First-principles data

crystal & case & functional & remark & result \\
\hline
InSb (F-43m) at a substitutional Mg doping level of 2.3×10²⁰ cm⁻³ (In-site dopant fraction x = 1.56%) & regular array of uncharged dopant atoms, r2SCAN+rVV10-optimized cell of the undoped host, spin-orbit effects omitted & r2SCAN meta-GGA & not checked against measurements & Fermi level below the valence band edge (undoped host with as many holes in rigid bands) 0.128 eV; density of states at the Fermi level (undoped host with as many holes in rigid bands) 2.7e+21 per eV per cm³ \\
substitutionally C-doped InAlP$_2$ (P-4m2, 3.12% of P sites, 6.8×10²⁰ cm⁻³) & ordered alloy, periodically repeated neutral dopants, lattice constants fixed at the undoped r2SCAN values, no SOC & TASK on r2SCAN geometries & not checked against measurements & Fermi level below the valence band edge 0.211 eV; Fermi level below the conduction band edge 2.772 eV \\
InAlP$_2$ (P-4m2) at a substitutional Cd doping level of 1.4×10²¹/cm³ (12.5% of Al positions) & ordered alloy, periodically repeated neutral dopants, lattice constants fixed at the undoped r2SCAN values, no SOC & r2SCAN meta-GGA & not checked against measurements & Fermi level below the valence band edge (undoped host with as many holes in rigid bands) 0.297 eV; density of states at the Fermi level (undoped host with as many holes in rigid bands) 9.4e+21 per eV per cm³ \\
Ge (Fd-3m) with Cd on 3.12% of the Ge sites (1.4×10²¹ cm⁻³) & periodic array of neutral dopants, at the undoped r2SCAN lattice, no spin-orbit coupling, conduction band edge taken at L & HSE06 on r2SCAN geometries & not checked against measurements & Fermi level below the valence band edge (undoped host with as many holes in jellium) 0.741 eV \\
bulk AlAs (F-43m) in which Ge substitutes for 6.25% of the As (N_Ge = 1.4×10²¹ cm⁻³) & non-SOC calculation, ordered array of neutral impurities, host at its undoped r2SCAN lattice constants & LAK on r2SCAN geometries & not checked against measurements & Fermi level below the valence band edge (undoped host with as many holes in rigid bands) 0.231 eV; density of states at the Fermi level (undoped host with as many holes in rigid bands) 8.9e+21 per eV per cm³ \\
Si-doped GaAlAs$_2$ (P-4m2, 3.12% of As sites substituted, 6.8×10²⁰ cm⁻³) & ordered alloy, periodically repeated neutral dopants, lattice constants fixed at the undoped r2SCAN values, no SOC & r2SCAN meta-GGA & not checked against measurements & Fermi level below the valence band edge (undoped host with as many holes in rigid bands) 0.186 eV; density of states at the Fermi level (undoped host with as many holes in rigid bands) 5.9e+21 per eV per cm³ \\
bulk ZnSe (F-43m) in which P substitutes for 6.25% of the Se (N_P = 1.4×10²¹ cm⁻³) & non-SOC calculation, ordered array of neutral impurities, host at its undoped r2SCAN lattice constants & TASK on r2SCAN geometries & not checked against measurements & Fermi level below the valence band edge (undoped host with as many holes in rigid bands) 0.228 eV; density of states at the Fermi level (undoped host with as many holes in rigid bands) 9.3e+21 per eV per cm³ \\
bulk GaP (F-43m) in which Cd substitutes for 6.25% of the Ga (N_Cd = 1.5×10²¹ cm⁻³) & non-SOC calculation, ordered array of neutral impurities, host at its undoped r2SCAN lattice constants & TASK on r2SCAN geometries & not checked against measurements & Fermi level below the valence band edge 0.303 eV; Fermi level below the conduction band edge 2.597 eV \\